Calculated properties

According to a mean-field microkinetic model on rev-vdW-DF2 (worse than guessing on published processes), a two-step thermal ALD cycle Cu(hfac)(cod) → Zn(C2H5)2 depositing Cu on Cu(111) (doses: 10 Pa for 2 s then 100 Pa for 10 s, with 5 s purges, cod: 1,5-cyclooctadiene, hfac: hexafluoroacetylacetonate) (remark: this model missed its lab check; the window may not be saturated; the precursor already loosens a ligand as it lands; the model has no sink for the precursor's carbon, so any that stays limits growth; no sign that the precursor is stable; the film may be impure; near this end, the outcome rests on a by-product's vapour pressure, which is very unsure) has an upper edge of the ALD window within the scanned range of 50 to 400 °C of 75 °C.
At the level of a mean-field microkinetic model on r2SCAN+rVV10//rev-vdW-DF2 (worse than guessing on published processes), the Ru(acac)2(CO)2/O2 thermal ALD process for Ru on Ru(10-11) (doses: 10 Pa for 2 s then 100 Pa for 10 s, with 5 s purges, acac: acetylacetonate) (remark: this model missed its lab check; the precursor already loosens a ligand as it lands; the model has no sink for the precursor's carbon, so any that stays limits growth; no sign that the precursor is stable; saturation is unsure, as dense layers rebuild the surface) shows an upper edge of the ALD window within the scanned range of 50 to 400 °C of 400 °C.
According to a mean-field microkinetic model on r2SCAN+rVV10//rev-vdW-DF2 (worse than guessing on published processes), Co deposition on an Co(0001) substrate by thermal ALD with sequential exposures to Co(CH2CHCH2)(CO)3 and then O3 (doses: 10 Pa for 2 s then 100 Pa for 10 s, with 5 s purges) (remark: this model missed its lab check; the growth of metal is probably false, as such processes give oxides; the model has no sink for the precursor's carbon, so any that stays limits growth; no sign that the precursor is stable; saturation is unsure, as dense layers rebuild the surface) has an upper edge of the ALD window within the scanned range of 50 to 400 °C of 225 °C.
According to a mean-field microkinetic model on r2SCAN+rVV10//rev-vdW-DF2 (worse than guessing on published processes), thermal ALD Rh on Rh(111), pulse sequence [RhCl(PF3)2]2 → (CH3)2NNH2 (doses: 10 Pa for 2 s then 100 Pa for 10 s, with 5 s purges) (remark: this model missed its lab check; the slab's lower magnetic state isn't used; near this end, the cycles swing, perhaps falsely, and their mean is taken; near this end, growth may be false, as it's under a layer whose volatility is assumed) has an upper edge of the ALD window within the scanned range of 50 to 400 °C of 225 °C.
At the level of a mean-field microkinetic model on rev-vdW-DF2 (worse than guessing on published processes), thermal ALD of Ni on Ni(111) using NiCp(NO) followed by CH3CH2I and then H2 (doses: 10 Pa for 2 s then 100 Pa for 10 s then 100 Pa for 10 s, with 5 s purges) (remark: this model missed its lab check; may miss an oxide, with no Hubbard U; the model has no sink for the precursor's carbon, so any that stays limits growth; no sign that the precursor is stable; the precursor may go on decomposing, so the real window may end far lower; the film may be impure) shows an upper edge of the ALD window within the scanned range of 50 to 400 °C of 400 °C.
According to a mean-field microkinetic model on r2SCAN+rVV10//rev-vdW-DF2 (worse than guessing on published processes), thermal ALD of W on W(110) with a WCp2H2 half-cycle then a H2O2 half-cycle (doses: 10 Pa for 2 s then 100 Pa for 10 s, with 5 s purges) (remark: this model missed its lab check; the precursor already loosens a ligand as it lands; the model has no sink for the precursor's carbon, so any that stays limits growth; no sign that the precursor is stable; saturation is unsure, as dense layers rebuild the surface) has an upper edge of the ALD window within the scanned range of 50 to 400 °C of 400 °C.